Computed values

transition-state theory on ωB97M-V//r2SCAN+rVV10 run on amorphous SiO2 surface bearing 4.1 OH groups per nm², reaction [C5H9O2]* + Hf(NMe2)4 → NMe2* + [C5H9O2]Hf(NMe2)3 (Hf(NMe2)4 = tetrakis(dimethylamido)hafnium) at a full inhibitor layer of pivalic acid (bound by tBuCOOH + OH* → C5H9O2* + H2O; 2.8 per nm²), 1.45 nm² surface unit cell, gas-phase pressure of 10 Pa (remark: not checked against measurements; an unconfirmed saddle; one patch of a glass that a learned potential made; the slab has a lower form; with estimated vibrations) finished: base-10 logarithm of the unimolecular rate constant from the adsorbed state in s⁻¹ at 250 °C = -6.3